[DFT-PBE] ordered PbS0.2Te0.8 (#139), at 3 GPa: calculated band gap = 0.32 eV
[DFT-PBEsol] ordered Ge0.5Sn0.5O (#99): mean atomic volume = 15.4 Å^3/atom